First-principles data

We ran DFT-r2SCAN on Ca9In4N (space group I4/m, No. 87) and found that its cell volume per atom is 29.7 Å^3/atom.
We ran r2SCAN+rVV10 on PmTbIn2Te4 (space group P2/m) and found that its cell volume per atom is 33.9 Å^3/atom.